{"formula": "ZnSi–a-HfO2 interface", "xc": "r2SCAN with HSE06 band edges", "remark": "a learned potential made the glass; doubtful", "hole injection barrier [eV]": 4.144}